First-principles data

formula	symmetry	method	EF − EV at 300 K [eV]	base-10 logarithm of the hole carrier concentration per cubic centimeter at 300 K
BeZnGe2As4	No. 7	py-sc-fermi, on r2SCAN's energies with HSE06's band edges	-0.03	19.3